Q: What does r2SCAN+rVV10 give for tetragonal Cd$_2$SnSe$_4$ (space group P$\bar{4}$2m, No. 111)?
A: The magnetization M is 0.00 μ_B/atom.

Q: What does GGA-PBEsol give for rhombohedral Na$_3$Al(PO$_4$)$_2$ (space group R3, No. 146)?
A: The magnetization M is 0.00 μ_B/atom.

Q: What does r2SCAN meta-GGA give for orthorhombic NaMgSc(CN$_2$)F$_4$ (space group Pnma, No. 62)?
A: The magnetization M is 0.00 μ_B/atom.

Q: What does r2SCAN+rVV10 give for CuPt-ordered InSb$_{0.5}$As$_{0.5}$?
A: The magnetization M is 0.00 μ_B/atom.

Q: What does r2SCAN meta-GGA give for orthorhombic LiBi$_3$O$_4$Br$_2$ (space group Amm2, No. 38)?
A: The magnetization M is 0.00 μ_B/atom.

Q: What does r2SCAN meta-GGA give for ThNF (space group P4/nmm)?
A: The magnetization M is 0.00 μ_B/atom.

Q: What does r2SCAN meta-GGA give for Heusler CuAuZn2 (space group Fm-3m)?
A: The magnetization M is 0.00 μ_B/atom.

Task: estimate the r2SCAN meta-GGA result for NaMgSb (space group P4/nmm).
Answer: magnetization M 0.00 μ_B/atom

Q: What does HSE06 hybrid DFT give for Mg2H2Se (space group P-3m1)?
A: The magnetization M is 0.00 μ_B/atom.

Q: What does r2SCAN meta-GGA give for orthorhombic LuY$_2$Tc (space group Pnma, No. 62)?
A: The magnetization M is 0.00 μ_B/atom.

Task: estimate the r2SCAN meta-GGA result for TaSeS (space group R3m).
Answer: magnetization M 0.24 μ_B/atom

Q: What does r2SCAN meta-GGA give for trigonal WTeO$_6$ (space group P312, No. 149)?
A: The magnetization M is 0.00 μ_B/atom.